Computed values

the first transition state in the aqueous cleavage of the Si-O bond of Si(OH)F2-OH by HF2⁻, 3 further explicit waters, etchant at 1 mol/L, associative path; at this point: Si-F forms
functional: ωB97M-V/SMD//B3LYP-D4
Wiberg index of the scissile Si–O bond to the leaving group: 0.81
IAO charge on the central Si atom: 2.01 e
intrinsic atomic orbital (IAO) charge of the departing oxygen: -0.94 e
WBI of the forming Si–F bond: 0.19

clean (0001) surface of ruthenium, reaction hexyne → C6H9* + H* (by C-H scission; hexyne = 3-hexyne), 1.01 nm² supercell
functional: optB88-vdW//r2SCAN+rVV10
remark: not checked against measurements
reaction energy with the products still adsorbed and the surface annealed, referenced to the separated reactants: -3.21 eV

clean (111) surface of copper, reaction C2H3O2* + H2 → AcOH + H* at a full inhibitor layer of acetic acid (bound by AcOH → C2H3O2* + ½ H2; 6.7 per nm²), surface cell area 1.48 nm², p = 10 Pa
functional: transition-state theory on optB88-vdW//r2SCAN+rVV10
remark: r2SCAN+rVV10 missed its lab check on layers' densities and losses; other bonds change too
E_A (Arrhenius) for volatile product desorption at 250 °C: 0.64 eV
base-10 logarithm of the product desorption rate constant in s⁻¹ at 250 °C: 11.3

a-Si₃N₄ slab terminated by NH₂ (4.3 nm⁻²) and NH (4.3 nm⁻²), MoO2Cl2 adsorbed on a full inhibitor layer of hexafluoroacetylacetone (enol) (bound by Hhfac + NH2* → C5HO2F6* + NH3; 1.7 per nm²), surface cell area 1.16 nm², p = 10 Pa
functional: transition-state theory on optB88-vdW//r2SCAN+rVV10
remark: not checked against measurements; one patch of a glass that a learned potential made; the slab has a lower form; with estimated vibrations
log10 of the equilibrium fractional coverage by the intact molecule at 400 °C, ignoring reactions: -9.4

low-density a-InGaZnO₄ model with ρ = 5.53 g·cm⁻³, In atom (bonded to 5 O; 2.54 Å from the defect) at interstitial H (charge +1; as a hydroxyl; nearest metals In at 2.5 Å, Zn at 2.6 Å, Zn at 2.8 Å, Ga at 2.9 Å and Zn at 3.2 Å)
functional: DFT-r2SCAN
remark: not checked against measurements; a learned potential made the glass; without the cell's charged background, about 0.2 eV higher per unit of positive charge; with the core hole its sign may differ
initial-state In 1s core-level shift (CLS) from the mean In binding energy in the defect-free film: 0.45 eV
defect-induced initial-state shift in the In 1s binding energy of the same atom: 0.25 eV

Mg on In's site with added H near the interface of amorphous HfO2 on amorphous In3GaZn2O8, 3.2 Å into the amorphous In3GaZn2O8 from interface 1
functional: DFT-r2SCAN
remark: one site in one model; shallow levels aren't counted
stable defect charge from VBM to CBM of amorphous In₃GaZn₂O₈: 0.00 e

Si, hydrogen interstitial defect (Hᵢ), M_tot = 0 μ_B at q = +1, M_tot = 1 μ_B at q = 0
functional: HISS
remark: one charge is never the lowest (negative U); such values missed their lab check
vertical transition energy for radiative electron capture, initial charge state +1: 0.16 eV
E_abs for electron photoemission to the conduction band from q = 0 (vertical): 0.27 eV
vertical emission energy for radiative hole capture at charge state 0: 1.16 eV
vertical absorption energy for exciting a valence band electron to the defect at charge +1: 1.27 eV

interstitial oxygen near the interfaces of a HfO₂/SiO₂ bilayer dielectric on Si(110), 0.7 Å into the amorphous SiO2 from interface 3, the second interface of SiO2 with HfO2, bonded to 1 Hf + 1 O at charge 0, bonded to 3 Hf at charge -2, Fermi level at the VBM of Si, against O2 molecules
functional: DFT-r2SCAN
remark: one site in one model; the defect moves or rebonds away from this site; its depth differs with its charge; not checked against measurements
formation energy (q = -2): -1.52 eV